Simulation summary

When Ni3P (space group I-4) is calculated with vdW-DF2, the lattice constant a is 9.225 Å and the lattice constant c is 4.501 Å. When it is measured, a = 8.95, c = 4.386 Å (powder, X-ray diffraction). We ran optB88-vdW on Eu (space group No. 229) and found that its lattice constant a is 4.282 Å. We ran r2SCAN meta-GGA on In2MgS4 (space group No. 74) and found that its lattice constant a is 7.662 Å, its lattice constant b is 7.579 Å and its lattice constant c is 10.729 Å. We ran r²SCANh on α-ZnLiPO4 and found that its lattice constant a is 17.208 Å, its lattice constant b is 9.717 Å, its lattice constant c is 17.056 Å and its cell angle β is 111.02 degrees.